Computed values

* CsTaP₂O₈ in C2/m, Si dopant on a P site, substituted fraction x = 1/6: DD-RSH-CAM (remark: doubtful) computed max. energy gap near EF 6.095 eV
* Sc2InAl2N5 in I4mm, Ti substituting for Sc (site 2 of 2), 1 in 10: HLE17 (remark: doubtful: the moment doesn't fit the electron count, so bands are partly filled on this k-mesh) computed max. energy gap near EF 0.708 eV, computed HOMO-LUMO energy gap ΔEHL 0.000 eV